Simulation summary

| Compound | Symmetry | Method | Result |
|---|---|---|---|
| MnNi6Ir2 | P-1 | r²SCAN | DOS at E_F 0.99 per eV per atom |
| Mn₅Al₂B₂ | #64 | r²SCAN | Mn 3d partial density of states at the Fermi level per eV per Mn atom 0.52; Al 3p partial density of states at the Fermi level per eV per Al atom 0.15; B 2p partial density of states at the Fermi level per eV per B atom 0.099 |
| La₂PtCuZn₄ | #38 | r²SCAN | number of electrons in occupied 5d states per La atom 2.8; mean energy of the filled lanthanum 5d states measured from the Fermi level -2.53 eV; number of electrons in occupied 4f states per La atom 0.2; mean energy of the filled lanthanum 4f states measured from the Fermi level -1.76 eV; number of electrons in occupied 5d states per Pt atom 9.1; mean energy of the filled platinum 5d states measured from the Fermi level -3.60 eV |
| Sr₂Ti₂Sb₂OF₂ | #139 | r²SCAN | G-modulus 44.1 GPa; Young's modulus (Y) 110 GPa; Poisson's coefficient ν 0.24; ρ 5.31 g cm⁻³; inverse volume compressibility 68.3 GPa; universal anisotropy index A^U 0.38 |